{"compound": "CdAlSbTe", "space_group": "R3m", "method": "HSE06", "theoretical band gap [eV]": 1.8}